* Bi3O2S4Y (Cm): SevenNet-0 (machine-learned potential) (remark: doubtful: the cell and its end members may not have kept one structure) Bi2OS2–Y2OS2 mixing energy (Ibam endmembers as reference) 11.51 meV per atom